Calculated properties

| compound | space group | method | N(E) within ~0.2 eV of EF [states/eV per atom] | Voigt–Reuss–Hill shear modulus [GPa] | VRH-averaged elastic modulus E [GPa] | single-crystal elastic constant C11 [GPa] | single-crystal elastic constant C12 [GPa] | single-crystal elastic constant C13 [GPa] |
|---|---|---|---|---|---|---|---|---|
| Ru3PtNiAl5 | P4mm | r2SCAN | 0.380 | 106.3 | 272.3 | 311.6 | 171.4 | 132.8 |